DFT results

Q: What does HSE06 give for the lanthanum-calcium pair (La_Hf–Ca_Hf) in monoclinic HfO2 (remark: the host may rearrange around Ca_Hf–La_Hf(0); the host may rearrange around Ca_Hf(0))?
A: The Eb for neutral defects (energy released on pairing) is 0.89 eV.